* C₁₂H₁₆CaK₂N₁₂O₁₆ in #12: r²SCAN+rVV10 electrons per atom (filled shells, N 2p) 4.0, band centre from the valence band top (filled shells, N 2p) -4.77 eV, electrons per atom (filled shells, H 1s) 0.4, band centre from the valence band top (filled shells, H 1s) -7.09 eV
* AlNb₄C₂S in #187: DFT (r2SCAN) interband ε2 (3 eV) 14, interband ε2 (5 eV) 9.2
* AgHg2GaS4 in I-42m: DFT (r2SCAN) elastic constant (C11) 77.5 GPa, elastic constant (C12) 56.7 GPa, elastic constant (C13) 55.8 GPa, elastic constant (C33) 72.4 GPa, elastic constant (C44) 23.0 GPa, elastic constant (C66) 26.5 GPa
* TlRuCl₆ (thallium ruthenium chloride) in #15: r²SCAN+rVV10 shifted to the HSE06 gap refractive index at long wavelengths 3.23, electronic permittivity 10.4, refractive index at 589 nm 2.27, birefringence at long wavelengths 0.297, birefringence at 589 nm 0.321, onset of direct absorption at 1 per μm 0.66 eV